Computed values

At the RPBE//rev-vdW-DF2 level, the reaction CH4* → CH3* + H* on Si/Ti-terminated C54-TiSi2(131) (axes a < b < c) shows a barrier height from the adsorbed reactant to the transition state of 1.05 eV and a transition-state energy referenced to the vapor-phase reactant of 1.02 eV. According to RPBE//rev-vdW-DF2, cyclo[CCHCHCHCH]* isomerization to CHCHCHCHC* over Si-terminated PtSi(011) (indexed with b < a < c) has a barrier height from the adsorbed reactant to the transition state of 2.14 eV. According to RPBE//rev-vdW-DF2, surface decomposition of Rh(C2H4)* to Rh* + C2H4* over Rh(211) (remark: the saddle is mainly another motion than the bond's breaking) has a barrier height from the adsorbed reactant to the transition state of 0.75 eV. At the rev-vdW-DF2 level, *NHNH → *NHN + *H on the N/Ti-terminated TiN(100) facet (remark: this method missed its lab check) shows a barrier height from the adsorbed reactant to the transition state of 1.52 eV and a transition-state energy referenced to the vapor-phase reactant of -0.52 eV. According to optB88-vdW//rev-vdW-DF2, SiH3N(CH3)2* → N(CH3)2* + SiH3* on Ni-terminated δ-Ni2Si(100) (b < a < c) (remark: the same calculation in rev-vdW-DF2 missed its lab check; it probably has a faster way to split) has a barrier height from the adsorbed reactant to the transition state of 0.89 eV and a transition-state energy referenced to the vapor-phase reactant of -1.27 eV. According to RPBE//rev-vdW-DF2, the reaction CH4* → CH3* + H* on Si-terminated ZrSi2(021) (axes c < a < b) has a barrier height from the adsorbed reactant to the transition state of 1.52 eV and a transition-state energy referenced to the vapor-phase reactant of 1.57 eV. According to optB88-vdW//rev-vdW-DF2, breakdown of Ru(C2H4)F4 already adsorbed on ruthenium (0001) into RuF4* and C2H4* (remark: the same calculation in rev-vdW-DF2 missed its lab check) has a barrier height from the adsorbed reactant to the transition state of 0.83 eV. According to r²SCAN+rVV10//rev-vdW-DF2, dissociation of adsorbed RhF4 into adsorbed RhF3 and an adsorbed F atom on Si-terminated MnP-type RhSi(011) (axes b < a < c) (remark: the same calculation in rev-vdW-DF2 missed its lab check; the saddle is mainly another motion than the bond's breaking; further bonds break past the saddle) has a barrier height from the adsorbed reactant to the transition state of 0.11 eV.